{"compound": "monoclinic ZrO2", "system": "niobium–vacancy complex (Nb_{Zr}–v_{O}), charge +2, spin 1/2, on the O site with 3 Zr at a mean 2.09 Å, about C1 symmetry, nucleus: Zr with 7 O at 2.05 to 2.28 Å, 3.4 Å from the atom with the most spin", "method": "r²SCAN on HSE06 geometries", "remark": "hardly checked against measurements for such a metal; the isotropic part is numerically unsure by about 3 MHz; the isotropic part lacks core polarization; in a test radical the isotropic part was over 25% off the all-electron value", "isotropic ⁹¹Zr HFCC [MHz]": -12.1}
{"compound": "ordered Hf0.5Zr0.5O2", "space_group": "Pc, monoclinic", "system": "tantalum–yttrium complex (Ta_{Hf}–Y_{Hf}), polar orthorhombic phase, Hf and Zr in alternate (001) planes, charge +1, spin 1/2, about C1 symmetry, nucleus: Zr with 7 O at 2.04 to 2.26 Å, 3.13 Å from the atom with the most spin", "method": "PBEsol on HSE06 geometries", "remark": "a lower, rearranged state exists; the isotropic part is numerically unsure by about 3 MHz; the isotropic part lacks core polarization", "isotropic ⁹¹Zr HFCC [MHz]": 4.08}